Calculated properties

## Be2CdZnSe4 [Cm]
DFT-PBEsol results
average electron effective mass: 0.16 mₑ

## rhombohedral MoS₂, sheet, 2 layers
DFT-PBEsol results
theoretical minimum direct band gap: 1.701 eV

## PbSi₃Ge₄ [P-43m]
AM05 results
highest Γ-point phonon frequency of the simulation cell: 374.9 1/cm
enthalpy of mixing ΔH_mix from the F-43m end members SiGe and PbGe: 68.80 meV per atom

## ZrTiN2 [Pm], Mo substituting for Ti (site 1 of 3), 1 in 6
DFT-PBEsol results
remark: doubtful: it includes the strain energy of another functional's geometry
substitution energy E_sub: 2.88 eV

## WGeSi [I4mm], Bi dopant on a Ge site (Bi_Ge), 1 in 9
DFT-PBEsol results
substitution energy E_sub: 3.06 eV

## In4NPAs2 [Cm], (010) surface, 6.2 Å film
DFT-PBE results
ionization energy: 5.03 eV

## rock-salt TiN [Fm-3m], (001) surface, 6.3 Å film
WC results
work function Φ: 2.92 eV
observed: TiN (Fm-3m): work function 3.75 eV

## ordered Sc₀.₈In₀.₂N [I4/m]
DFT-PBE results
lattice parameter a: 7.215 Å
lattice parameter c: 4.549 Å

## beta-Si₃N₄, neutral Si monovacancy (V_Si), 28-atom cell, Si-rich
DFT-PBEsol results
energy of formation: 11.91 eV

## LaCo₂Ge₂ [I4/mmm], Bi dopant on a Ge site (Bi_Ge), 25% Bi
DFT-PBEsol results
DOS within ~0.4 eV of EF: 0.827 states/eV per atom
spin polarization near the Fermi level: -0.61 %
total magnetization of the cell: 3.09 Bohr magnetons
max. atomic spin moment ms: 0.738 Bohr magnetons

## W2SSe3 [P3m1], N substituting for Se (site 2 of 3), 1 in 12
MACE-MPA-0 (machine-learned potential) results
remark: doubtful: it includes the strain energy of another functional's geometry
substitution energy E_sub: 1.68 eV

## AlGa₂N₃ [Cmc2₁]
DFT-PBEsol results
polycrystalline shear wave velocity: 4.607 km s⁻¹
θD from elastic constants: 684.1 K

## Ir2Zn11 [I-43m], neutral Zn-on-Ir antisite, 26-atom cell, Ir-rich
PET-OMat-S (machine-learned potential) results
energy of formation: 1.45 eV

## CuAu-type In₀.₅Ga₀.₅P
DFT-PBEsol results
theoretical band gap Eg: 0.90 eV
observed: In0.5Ga0.5P (phase not stated): band gap 1.83 eV (p-type layer in tandem cell)

## TaMoTe₃Se, sheet
DFT-r2SCAN results
remark: doubtful
work function Φ: 5.30 eV

## K4ZnAs2 [R-3m], Au substituting for Zn, 1 in 4
PBE0 results
remark: doubtful
theoretical maximum gap around the Fermi energy: 1.311 eV

## kesterite Cu₂NiSnSe₄, Al dopant on a Sn site (Al_Sn), 1 in 4
DFT-PBEsol results
substitution energy E_sub: -0.92 eV

## ordered In₀.₅Ga₀.₅S [R3m], sheet, 3 layers
DFT (LDA) results
remark: doubtful
EA: 5.39 eV

## Zn3SiGe2S9, sheet
DFT-PBEsol results
theoretical band gap Eg: 0.00 eV

## ordered MoTe₁.₅Se₀.₅, sheet
DFT-PBE results
DOS within ~0.4 eV of EF: 0.275 states/eV per atom

## Hf6ZrInN8 [I4/mmm], neutral Zr-on-Hf antisite, 32-atom cell
DFT-PBEsol results
DOS within ~0.4 eV of EF: 0.302 states/eV per atom

## MgZnGeO4 [C2/m]
DFT-PBE results
ΔEf: -1.86 eV atom⁻¹

## B2 KI (110) surface, 12.3 Å film
PBEsol+D3 results
remark: doubtful: it includes the strain energy of another functional's geometry
surface energy: 0.26 J/m2
observed: KI (Fm-3m): surface energy 0.139 J/m² ((001) face, extrapolated to 0 K, cleavage or contact angle)

## SiC [P-6m2]
HSE03 results
theoretical band gap Eg: 1.16 eV
observed: SiC (4H, P63mc): band gap 3.26 eV (indirect)